tetragonal ScPt<sub>5</sub>As [P4/mmm, No. 123]
functional: DFT-r2SCAN
remark: metallic, and in good metals electrons carry most of the heat
bulk-to-shear modulus ratio: 2.75
P-wave velocity V<sub>P</sub>: 4.38 km/s
speed of sound (transverse waves): 2.17 km/s
average elastic wave velocity v<sub>m</sub>: 2.43 km/s
Debye temperature (Θ<sub>D</sub>): 286 K
κ<sub>ph</sub>,min: 0.76 W/(m·K)

monoclinic CsNaZnTe<sub>2</sub> [C2/c, No. 15]
functional: r2SCAN+rVV10
energy above the hull (EAH): 24 meV atom⁻¹
cohesive energy: 2.68 eV atom⁻¹
volumetric mass density: 4.41 g/cc
formation energy with SOC: -0.958 eV atom⁻¹